Si on C's site near the interface of nitrided SiO2 on the polar faces of 4H-SiC, 0.4 Å into the 4H-SiC from interface 2, the C face, (000-1), of 4H-SiC against nitrided SiO2, at a site bonded to 1 O + 3 Si | HSE06 (remark: one site in one model; this method missed its lab check) | transition level above valence band of 4H-SiC (+1/0) 0.12 eV | transition level below conduction band of 4H-SiC (+1/0) 3.01 eV | transition level above valence band of amorphous SiO2 (+1/0) 2.40 eV | transition level below conduction band of amorphous SiO2 (+1/0) 5.08 eV